Simulation summary

LaMnGe [P4/nmm] | LDA | magnetic moment 0.51 μB per atom
Pd₂ZrO₆ [P3̄1m] | r²SCAN | bulk modulus 217 GPa
BaCu2O2 [I41/amd], -3% biaxial strain in the (110) plane | PBEsol (remark: doubtful: two programs disagree under PBEsol) | energy relative to the unstrained cell 10.89 meV/atom
Ga₂Ir₄Sr₄SiGe [I4mm], uniaxial [100] strain of +2.4% | PBEsol | density of states within about 0.4 eV of the Fermi level 0.476 states/eV per atom | energy relative to the unstrained cell 5.833 meV/atom | uniaxial stress, positive in tension 3.425 GPa
InCoSr [Pnma] | PBEsol | volume 22.1 Å³ per atom
GaAl₂N₂As [I4mm] | LAK (remark: doubtful: the result may have an error that comes from the set-up or the analysis) | reflectance at 589 nm 13.92 % | refractive index at 589 nm 1.666 | extinction coefficient at 589 nm 0.796
SnGa₂MgN₄ [Amm2] | RPA@r2SCAN | energy relative to the I-42m order 63.23 meV/atom
PbTi₄C₂Se [P6̄m2], using the Zr₄PbC₂Se cell parameters | PBEsol+DMFT | largest lasting moment of a d shell in the paramagnet 0.141 μB | largest instantaneous moment of a d shell 1.580 μB | mass enhancement of the quasiparticles 1.184
GaBPAs [R3m] | BEEF-vdW | bulk modulus 91 GPa
Ga₂Te₂ClBr [Cm] | vdW-DF-cx | hole mass (harmonic mean over directions) 0.571 m_e
C₂H₄N₂Te₂ [P2₁/c] | HSE06+D3(BJ) (remark: doubtful: it includes the strain energy of another functional's geometry) | formation energy 0.28 eV per atom
tetradymite (Bi2Te2S) [R-3m], +4.5% shear strain between [1-100] and [0001] | r2SCAN+D3(BJ) | energy relative to the unstrained cell 2.526 meV/atom | shear stress 0.490 GPa